First-principles data

- free-standing (101) slab of tetragonal (P42/nmc) ZrO2 with 6 cation layers, 1 Zn on Zr sites and 1 O vacancy per 45 Å² cell, dopants in the innermost layers, clean surfaces, indices of the 3.6 × 3.6 × 5.2 Å bulk cell: one-shot HSE06 on r2SCAN+rVV10 orbitals and geometries (remark: not checked against measurements; the doped film is only metastable; includes a rearrangement of a face) solution energy for uptake of wurtzite ZnO and release of monoclinic ZrO2 1.544 eV per Zn